Compound & Space group & Case & Theory & Remark & Result \\
\hline
θ-aluminum oxide & - & fluorine replacing oxygen paired with gallium replacing aluminum, charge 0, spin 1/2, on the Al site with 4 O at a mean 1.77 Å and the O site with 3 Al at a mean 1.83 Å, about Cs symmetry, nucleus: F with 2 Al at 1.85 Å, part of the defect, 2.21 Å from the atom with the most spin & PBEsol on HSE06 geometries & this charge is never the stable one; in a test radical the isotropic part was over 25% off the all-electron value & a$_{iso}$(¹⁹F) 1361 MHz; anisotropic ¹⁹F hyperfine constant b (A∥ = a + 2b) 102 MHz \\
indium zinc oxide (amorphous, 1 In per 5 Zn) & - & In atom (with a share of the trapped electrons; neighbours O at 2.11, 2.15 and 2.17 Å; nearest metal Zn at 2.52 Å; 1.65 Å from the defect) at an O vacancy with one H 3.5 Å away (charge -1; as H on metal; the missing O was bonded to 1 In and 3 Zn; the metals nearest to the vacant site are In at 1.6 Å, Zn at 1.9 Å, Zn at 2.6 Å, Zn at 2.6 Å and Zn at 3.0 Å) & HSE06 ΔSCF on r2SCAN geometries & not checked against measurements; a learned potential made the glass; metals trap two of the electrons, and in HSE06 such forms are almost never as stable as charge +1; includes a lasting rearrangement of the glass; without the cell's charged background, about 0.2 eV higher per unit of positive charge & XPS chemical shift ΔE$_{b}$ of the In 3d level relative to its mean in the defect-free film -0.26 eV \\
amorphous In-Ga-Zn-O (In:Ga:Zn = 3:2:1) & - & O atom (bonded to 1 In, 1 Ga and 1 Zn; 2.61 Å from the defect) at interstitial H (charge -1; as H on metal; nearest metals In at 1.8 Å, In at 2.2 Å, Zn at 2.8 Å, In at 3.2 Å and Ga at 3.4 Å) & r²SCAN & not checked against measurements; a learned potential made the glass; usually not the lowest form at this charge; without the cell's charged background, about 0.2 eV higher per unit of positive charge; with the core hole its sign may differ & initial-state O 1s core-level binding energy shift relative to the O average in the defect-free film -0.56 eV; change in the atom's initial-state O 1s binding energy on introducing the defect 0.02 eV \\
molybdenum (Mo) & No. 229 & I–vacancy complex, I adjacent to 14 Mo & r²SCAN & - & minimum I-Mo distance 2.78 angstrom; I offset from the closest perfect-lattice Mo position (a vacancy) 0.00 angstrom \\
C on O's site near the interface of amorphous Al2O3 on amorphous InGaZn4O7 & - & 6.6 Å into the amorphous InGaZn4O7 from interface 1 & HISS & one site in one model; a metastable level in HSE06; includes a wider rearrangement of the stack; the same calculation in HSE06 missed its lab check & ε(+3/+2) − E$_{VBM}$, a-InGaZn$_{4}$O$_{7}$ 1.90 eV \\
O interstitial near SiO$_{2}$ on both polar faces of Al$_{0.25}$Ga$_{0.75}$N & - & 0.3 Å into the amorphous SiO2 from interface 2, the N face, (000-1), of Al0.25Ga0.75N against SiO2, bonded to 1 Ga + 1 O + 1 Si at charge +2, bonded to 1 Ga + 1 Si at charge -2, Fermi level at the VBM of Al0.25Ga0.75N, against O2 molecules & r²SCAN & one site in one model; not converged with the cell's size; an unsure charge correction; its depth differs with its charge; not checked against measurements & defect formation energy in charge state -2 3.23 eV \\
a 2-atom Rh cluster on bare wurtzite ZnO(10-10) & - & lowest form found, unreacted with the surface & r2SCAN+rVV10 & this method missed its lab check; the intact adatom is only metastable; rests on an intact structure that is metastable against reacting with the surface & island binding energy per atom with respect to well-separated adatoms (> 0 if bound) 0.82 eV; reaction energy for cluster(N) → cluster(N−1) + isolated adatom, all adsorbed 1.63 eV \\
bare Pt(111) & - & C atom (in C4H10AlO; bonded to H, O and 2 C) of the adsorbed product of the step AlMe2(OiPr) → AlMe(OiPr)* + Me*, coverage 0.94 per nm² & PBEsol ΔSCF on r2SCAN+rVV10 geometries & not checked against measurements; the program warned about the relaxation's electronic state; the product may have lower forms & core-level C 1s binding-energy shift (relative to C bonded to H, O and 2 C in gaseous AlMe2(OiPr), after adding the adsorbate-free surface's work function) -0.68 eV \\
an O vacancy near the interface of amorphous Al2O3 on amorphous SiO2 & - & 0.9 Å into the amorphous SiO2 from interface 1, total charge 0, reaction: Si-Si + HF → Si-F + H-Si & r2SCAN + transition-state theory with a kT/h prefactor & one path at one site in one model; not checked against measurements & log10(k$_{forward}$ [s⁻¹]), ZPE included, at 125 °C -8.3; log10(k$_{forward}$ [s⁻¹]), ZPE included, at 400 °C 0.6; log10 k$_{r}$ (s⁻¹, ZPE-corrected, T = 125 °C) -9.4; log10 k$_{r}$ (s⁻¹, ZPE-corrected, T = 400 °C) -0.1 \\
C on Ga's site near the interface of SiO2 on the polar faces of GaN & - & 3.7 Å into the GaN from interface 1, the Ga face, (0001), of GaN against SiO2 & TASK & one site in one model; shallow levels aren't counted & stable charge state at the VBM of GaN 1 e; thermodynamically stable charge state at E$_{F}$ = E$_{CBM}$ in GaN -1 e \\
transition state in the aqueous cleavage of the Hf-O bond of HfF3-OSi(OH)3 (a cluster model of a silicate of Hf) by acid hydrolysis with H3O⁺ & - & 3 further explicit waters, etchant at 1 mol/L, hydrolysis; at this point: Hf-O breaks & B3LYP-D4/C-PCM & - & imaginary frequency magnitude 65 cm⁻¹ \\
CH$_{2}$CHNH$_{2}$* → CHCHNH$_{2}$* + H* on the Ni/Si-terminated NiSi(010) surface (lattice parameters b < a < c) & - & - & rev-vdW-DF2 & - & r(C···H) of the scissile bond in the transition structure 1.79 angstrom; absolute value of the transition-state imaginary frequency, frozen slab 683 cm⁻¹; net atomic Bader charges summed over the adsorbate in the transition state -1.39 e; ZPE difference between transition state and initial state -0.19 eV \\
WO$_{3}$ in the amorphous state & - & reaction W-O + HF → W-F + H-O of one molecule with one W-O bond, avg. over 3 typical bond sites & rev-vdW-DF2 on r2SCAN+rVV10 geometries & barely checked against measurements; a learned potential made the glass; its cells are open ones, with large voids; probably about 0.2 eV too low, to judge by coupled cluster on molecules; the search is unsure in glasses with a metal; at some sites the attacked bond doesn't fully break & ΔE‡ (relative to the separated gas molecule and glass) 0.60 eV \\
clean m-HfO$_{2}$(001) & - & surface Hf atom (bonded to 6 O, and to Co of the adsorbate; 1.1 Å below the adsorbate-free surface's top heavy atom) beside intact adsorbed CoCp(CO)2, coverage 0.95 × 10¹⁴ cm⁻² & r2SCAN ΔSCF on r2SCAN+rVV10 geometries & its lab check passed, but had no case like this; the surface is metastable, as it has a lower form; its calibration, in a metal, may not carry over; a bond of the surface opens; less sure, as electrons probably drifted into a level that the hole pulls down; less sure for a transition metal in a compound & Hf 4f7/2 core-level binding energy (CLBE, from the surface's pre-adsorption vacuum level, aligned to one measured peak) 21.81 eV \\
loss of one H from BH$_{2}$OC(CF$_{3}$)(CHC(CF$_{3}$)(O))* to form BHOC(CF$_{3}$)(CHC(CF$_{3}$)(O))* and H* on ruthenium (0001) & - & - & rev-vdW-DF2 & this method missed its lab check; a lower, chelated state may have been missed; DFT didn't follow the whole path & activation barrier relative to the adsorbed reactant 0.08 eV \\
vanadium aluminum carbide (V$_{2}$AlC) & No. 194 & bismuth replacing aluminum & PBEsol on r2SCAN geometries & not checked against measurements; may not be converged with the cell's size & solution energy of Bi relative to bulk Bi and bulk Al 1.62 eV \\
zinc-blende Al$_{0.75}$Sc$_{0.25}$N co-doped with 4.17% Si on the cation sublattice and 4.17% C on the anion sublattice & - & cell and ions relaxed to zero stress, single Al$_{34}$Sc$_{12}$Si$_{2}$C$_{2}$N$_{46}$ SQS cell & r2SCAN+rVV10 & - & average volume per cation 22.62 Å³ \\
zircon (ZrSiO$_{4}$) & - & oxygen vacancy paired with the oxygen vacancy, charge -1, spin 1/2, about C2 symmetry, nucleus: Zr with 6 O at 2.23 to 2.32 Å, with the most spin & HSE06 & this charge is never the stable one & net spin within the atom's Voronoi cell 0.743 electrons; s contribution to the site's PAW-sphere spin magnetisation 0.055 electrons; integrated p spin density inside the atomic PAW sphere -0.002 electrons; d-orbital spin population in the atom's PAW sphere 0.505 electrons; N$_{f}$↑ − N$_{f}$↓ in the atom's PAW sphere 0.001 electrons \\
(100) surface of Si$_{0.5}$Ge$_{0.5}$ in the 2×1 reconstruction with one H at each end of every dimer & - & etch step (*Ge)2(*SiH)Ge• + FNO(g) → (*Ge)2(*SiH)GeF + NO(g) (the dangling bond taking F from FNO), 1.22 nm² surface cell & r2SCAN+rVV10 & one random arrangement of the alloy; the adsorbed state has already changed a bond & zero-point contribution to the adsorption energy of the reactant 0 eV \\
TiN(001)/a-HfO$_{2}$/TiN(001) stack & - & interstitial N (2.2 Å into the amorphous HfO2 from the electrode's outer plane; nearest its centre are N at 0.0 Å, Hf at 2.1 Å and Ti at 2.1 Å) in a stack & PBEsol on r2SCAN geometries & atoms' shifts narrowly missed their lab check; one small model of the interface; the stack has a lower, rebuilt form; includes a wider rearrangement of the stack & initial-state contribution to the defect-induced Hf 4f binding-energy shift ΔE$_{B}$ of an individual atom 2.1 Å from the defect center (algebraically lower of 2 distinct shifts at that distance) -0.54 eV; mean initial-state Hf 4f core-electron binding energy shift (ΔCEBE) induced by the defect on 2 atoms lying 2.1 Å from its centre, the higher in value of 2 classes at that radius -0.46 eV; defect-induced initial-state Ti 2p core-level shift for one atom 2.1 Å from the defect center 0.13 eV; defect-induced initial-state O 1s core-level shift for one atom 2.7 Å from the defect center -0.32 eV; initial-state contribution to the defect-induced O 1s binding-energy shift ΔE$_{B}$ of an individual atom 2.8 Å from the defect center (algebraically lower of 2 distinct shifts at that distance) -0.62 eV; defect-induced initial-state O 1s binding-energy shift for one atom 2.8 Å from the defect center (higher-valued of 2 site types at that distance) -0.32 eV \\
cubic Y2O3 & Ia-3 & Fe on Y's site, charge +1, spin 2, on the Y site with 6 O at a mean 2.28 Å, about Ci symmetry, nucleus: Y with 6 O at 2.23 to 2.43 Å, 3.47 Å from the atom with the most spin, mean of 2 alike & HSE06 & hardly checked against measurements for such a metal; the isotropic part lacks core polarization & ⁸⁹Y HFC principal value (smallest in magnitude) -0.70 MHz; intermediate-magnitude principal value of the ⁸⁹Y hyperfine tensor -0.77 MHz; ⁸⁹Y hyperfine A-tensor eigenvalue of largest magnitude -1.20 MHz \\
Th diffusion along the Σ11 (113)[1$\bar{1}$0] symmetric tilt grain boundary in fcc Ir & - & - & RPBE & the same calculation in r2SCAN missed its lab check & energy barrier for migration along [1$\bar{1}$0] of the pair formed by Th on an Ir site and an Ir vacancy 4.02 eV; energy barrier for migration along [33$\bar{2}$] of the pair formed by Th on an Ir site and an Ir vacancy 4.43 eV \\
the reaction ScCp2Cl* → ScCp2* + Cl* on Sc/Si-terminated ScSi(010) (axes c < a < b) & - & - & optB88-vdW//rev-vdW-DF2 & the same calculation in rev-vdW-DF2 missed its lab check & activation barrier relative to the adsorbed reactant 0.26 eV; transition-state energy referenced to the vapor-phase reactant -2.32 eV \\
amorphous Si3N4 with 4.3 F and 4.3 NH per nm² & - & band of the Si-F stretch of F bonded to Si (the higher in wavenumber of 2 such; one mode per cell), cell area 1.2 nm² & rev-vdW-DF2 & not checked against measurements; one small patch, and a learned potential made the glass & out-of-plane IR intensity per cell 120 km/mol \\